DFT results

Crystal & Space group & System & Functional & Calculated electronic band gap [eV] \\
\hline
LaAuGa & P6$_3$/mmc & - & DFT-PBEsol & 0.0 \\
PNO2F6 & C2/m & at 1 GPa & r²SCAN+D3(BJ) & 4.1 \\